RPBE ΔSCF on r2SCAN+rVV10 geometries run on bare Mo(110), surface Mo atom (bonded to 10 Mo, and to Cl and Al of the adsorbate; 0.1 Å above the adsorbate-free surface's top heavy atom; one of 2 alike) beside reacted AlCl3 (split into AlCl (on Mo) and 2 × Cl (on Mo)), coverage 0.89 per nm² (remark: its lab check passed, but had no case like this; other products may be lower) finished: core-level Mo 3d5/2 binding energy (from the Fermi level, calibrated to one measured line) = 227.67 eV, core-level Mo 3d5/2 binding-energy shift (relative to the substrate's own line) = -0.22 eV